Computed values

LDA predicts that CoPt₄Ni₃ (space group P4mm) has a near-Fermi-level density of states (DOS, window half-width ≈ 0.2 eV) of 1.470 states/eV per atom, a DOS spin polarization near E_F of -43.92 % and a maximum local spin moment of 1.743 μB.